First-principles data

Crystal  Case  Functional  Remark  Eth (thermochemical, 0 K) [eV]
reaction ZrOCl(g) + e⁻ → ZrO⁻(g) + Cl(g)  -  PBE0-D3(BJ)//ωB97X-D3(BJ)  not checked against measurements  3.75
gas-phase dissociative ionization e⁻ + MoCl3(NCMe) → MoCl2(NCMe)⁺ (rearranged) + Cl + 2 e⁻  NCMe: acetonitrile  ωB97M-V//ωB97X-D3(BJ)  not checked against measurements  10.51